crystal & space group & case & theory & remark & result \\
\hline
stibnite diantimony trisulfide & - & F_i center & r²SCAN+rVV10 & the guest may have taken a host atom's site & distance from the F atom to its nearest neighbour, Sb (charge +5) 1.99 Å; distance from the F atom to its nearest neighbour, Sb (charge +3) 2.01 Å \\
fluorite calcium difluoride & - & Na_Ca-Na_Ca, most stable geometry for each charge state & r2SCAN meta-GGA & the supercell may bias an open shell's anisotropy; not checked against measurements & lowest principal value of the elastic dipole (positive if it expands the crystal) (charge -1, Fermi level at the valence band top) -1.6 eV; middle principal value of the elastic dipole (positive if it expands the crystal) (charge -1, Fermi level at the valence band top) 3.7 eV; highest principal value of the elastic dipole (positive if it expands the crystal) (charge -1, Fermi level at the valence band top) 3.7 eV \\
a-La2O3/a-SiO2 interface with a nearby oxygen vacancy & - & d = 5.8 Å from interface 2 into a-La2O3, local coordination 3 × La & TASK & one site in one model; a lower structure may be missing; the same calculation in HSE06 missed its lab check & transition level above valence band of amorphous La2O3 (+2/+1) 3.54 eV \\
elemental silicon & Fd-3m, no. 227 & Ge interstitial at the 90° Shockley partial dislocation, Burgers vector 1/6⟨112⟩, line along ⟨110⟩, glide plane (111), core structure: glide set, with the double-period reconstruction, one defect per 15.4 Å of line & dielectric-dependent r²SCAN hybrid on r²SCAN geometries & the same calculation in r2SCAN missed its lab check; the core shifts or is rebuilt, so it depends on the defects' spacing & binding energy to the dislocation (positive if they attract, Fermi level at mid-gap, charge 0 at the core and +2 in the bulk) 2.18 eV \\